Compound & Space group & Case & Theory & Remark & Result \\
\hline
orthorhombic HfO$_{2}$ (Pca21, No. 29) with 12.5% of its cations replaced by Y, one (001) cation plane being filled before the adjacent one is started, and 3.12% of its O sites left vacant to balance the charge & - & supercell of Hf$_{28}$Y$_{4}$O$_{62}$, σ$_{ij}$ = 0 for all components & DFT-r2SCAN & not checked against measurements; a more distorted form of the stress-free polar phase is lower & mean optical dielectric constant 4.58 \\
regular Si-Si bond near the nitrided SiO$_{2}$/Si(001) interface & - & 1.1 Å into the Si from interface 2, at a site bonded to 1 O + 3 Si, Fermi level at the VBM of Si & DFT-HSE06 & one site in one model; not checked against measurements & E$_{f}$(0) vs. as-built neutral site 0.00 eV \\
gas-phase dissociative ionization e⁻ + Hf(NH2)(NMe2) → Hf(NMe2)⁺ + NH2 + 2 e⁻ & - & - & ωB97M-V//ωB97X-D3(BJ) & not checked against measurements & reaction threshold energy from thermochemistry at 0 K 10.31 eV \\
Au2InGa2 & P63/mmc & r2SCAN structure & HSE06 + Boltzmann transport with a constant mean free path & the same calculation in r2SCAN missed its lab check & ordinary Hall coefficient R$_{0}$ at 295 K in a weak field parallel to a (negative for electron-like carriers) 0.477 ×10⁻¹⁰ m³/C; ordinary weak-field Hall coefficient at 295 K with the field along the c axis (negative for electron-like carriers) 0.479 ×10⁻¹⁰ m³/C; ordinary Hall coefficient R$_{0}$ in the weak-field limit at 295 K, averaged over directions (negative for electron-like carriers) 0.478 ×10⁻¹⁰ m³/C \\
isolated sodium adatom on an unsupported 2H-MoTe$_{2}$ monolayer & - & - & DFT-HSE06 & the defect holds the carrier little better than the perfect sheet does; a charge is only barely stable; such values missed their lab check & (0/-) CTL above the VBM 1.54 eV; (0/-) CTL below the CBM 0.03 eV; (0/-1) charge transition level relative to the vacuum level -3.68 eV \\
clean Rh(111) single-crystal surface & - & ordered monolayer of the thiol C12H26S (R-SH → RS* + ½ H2, R = dodecyl), surface density 5.36 molecules per nm², 1 in each cell & BEEF-vdW on rev-vdW-DF2 geometries & this kind of calculation missed its lab check; such changes were mostly too negative & ΔΦ -1.81 eV \\
the reaction Si2H6* + F* → SiH3SiH2* + HF* on Ir(111) precovered with 11.6 F per nm² & - & 1.03 nm² cell & rev-vdW-DF2 & this method missed its lab check on clean surfaces' barriers; a pose with a barely broken bond is lower; an adsorbate has partly split; an adsorbed state may be short-lived; it may split as it lands; only an estimate, as no saddle converged & ΔE‡ from the separately adsorbed reactants 0.47 eV \\
rutile TiO$_{2}$ & - & (111) layer locked in plane to the MoO$_{2}$ lattice, C2/c space group, parent rutile cell with b ≥ a & DFT-PBEsol & the same calculation in PBEsol on the r2SCAN+rVV10 structure missed its lab check & high-frequency dielectric constant along a 6.38; relative permittivity at optical frequencies for E ∥ b 6.38; ε$_{∞}$ along c 8.19 \\
amorphous InGaZnO4 of low density (4.75 g/cm³) & - & Ga atom (bonded to 4 O at 1.81 to 1.90 Å), defect-free, quenched sample 4 & HSE06 on r²SCAN geometries & such values missed their lab check; a learned potential made the glass & C_Q (e²qQ/h) of ⁷¹Ga 16.3 MHz \\
layered hexagonal GaN, held flat & - & ε$_{xx}$ = ε$_{yy}$ = -3% referred to the wurtzite phase's (0001) plane & DFT (LDA) & not checked against measurements & lattice parameter a 3.058 Å; c-axis lattice constant 5.804 Å \\
cubic KB$_{6}$ & #221 & cell and coordinates from the r²SCAN meta-GGA & DFT-PBEsol & - & ρ₀λ figure of merit in the constant-mean-free-path approximation 17.1 ×10⁻¹⁶ Ω m² \\
Al-terminated P21/m AuAl(001) with a flat, clean surface & - & cut with its top layer 1.02 Å above the next (Au) layer, primitive surface cell, cell with β = 92° & PBEsol + SOC + Boltzmann transport & the same calculation in r2SCAN missed its lab check on pure metals & drift-momentum loss fraction 1 − p on electron scattering (specular = 0) 0.744; one surface's contribution to (ρ − ρ$_{0}$)d in a thick film, averaged over all current directions 21.59 μΩ cm nm; (ρ − ρ$_{bulk}$)·d per surface of a thick film, current parallel to [010] 14.96 μΩ cm nm; (ρ − ρ$_{bulk}$)·d per surface of a thick film, current parallel to [100] 28.26 μΩ cm nm; pre-relaxation diffuseness 1 - p of electron scattering (0 if perfectly specular) 0.731; surface-scattering contribution to the resistivity–thickness product per surface, thick-film limit, for fully diffuse scattering (p = 0) 29.02 μΩ cm nm \\